Calculated properties

Ba3Au3Ag2 in P21/m, Pd substituting for Ag, 1 in 8
functional: rev-vdW-DF2
remark: doubtful: it includes the strain energy of another functional's geometry
substitution energy E_sub: -0.26 eV

TiRhCoZn (110) surface in F4̄3m, 8.3 Å film
functional: HISS
work function Φ: 4.36 eV

MgCd₂HgTe₄ in I4̄
functional: HSE06
heat of formation: -0.62 eV/atom

Ag₃Cu₃Sn₂ in P4mm, Al_{Sn} (next to 4 Ag and 8 Cu), 1 in 8
functional: SevenNet-l3i5 (machine-learned potential)
substitution energy E_sub: -0.60 eV

Zr₄SiC₂P (112̄0) surface in P6̄m2, 6.7 Å film
functional: HSE12
near-Fermi-level density of states (DOS, window half-width ≈ 0.2 eV): 0.392 states/eV per atom

Ca₃Co₄Ga₂ (010) surface in C2/m, 4.1 Å film
functional: PBEsol
⟨dNN⟩: 2.522 Å
height difference between the highest and lowest nuclei in the film: 3.013 Å
min. internuclear distance: 2.282 Å

LaCoZn (101̄0) surface in P6̄2m, 18.2 Å film
functional: r²SCAN
⟨dNN⟩: 2.603 Å
height difference between the highest and lowest nuclei in the film: 17.05 Å
min. internuclear distance: 2.461 Å

ScSi₂TaO₈ in I4̄, V_{O}⁰ (site 2 of 2), 24-atom cell
functional: SCAN+rVV10
calculated maximum gap around the Fermi energy: 2.052 eV
calculated electronic gap between occupied and empty levels: 2.052 eV

Hf₂MoPd in Fm3̄m, Pd_{Mo}⁰, 32-atom cell, from the pure elements
functional: r²SCAN
remark: doubtful
defect formation energy: -0.93 eV

RaSb₂O₆ (112̄0) surface in P3̄1m, 8.0 Å film
functional: HSE06
E_surf: 1.06 J/m2

CrB-type tantalum monoboride
functional: HISS+SOC
near-Fermi-level density of states (DOS, window half-width ≈ 0.4 eV): 0.158 states/eV per atom

TiNi₃Si₄ in Pmc2₁, V_{Si}⁰ (site 4 of 4), 32-atom cell, from the pure elements
functional: r²SCAN
defect formation energy: 1.65 eV